Simulation summary

HSE06 hybrid DFT run on cubic C (space group Fd-3m), substitutional Cr dopant (CrC), charge 0, spin 1, about Td symmetry, nucleus: C with 4 C at 1.50 to 1.56 Å, 2.57 Å from the atom with the most spin, mean of 12 alike finished: principal ¹³C hyperfine value (smallest in size) = 11.7 MHz, principal ¹³C hyperfine value (middle in size) = 11.7 MHz, principal ¹³C hyperfine value (largest in size) = 16.5 MHz, core-polarization part of the isotropic ¹³C hyperfine coupling = -0.69 MHz
HSE06 hybrid DFT run on 4H-SiC, C vacancy next to Si-site vanadium, 4H polytype, charge -2, spin 1/2, on the hexagonal site of C and the quasi-cubic site of Si, about Cs symmetry, nucleus: C with 3 Si at 1.84 to 1.85 Å and 1 V at 2.12 Å, 2.12 Å from the atom with the most spin, mean of 2 alike finished: principal ¹³C hyperfine value (smallest in size) = -9.89 MHz, principal ¹³C hyperfine value (middle in size) = -12.3 MHz, principal ¹³C hyperfine value (largest in size) = -14.3 MHz, core-polarization part of the isotropic ¹³C hyperfine coupling = 1.12 MHz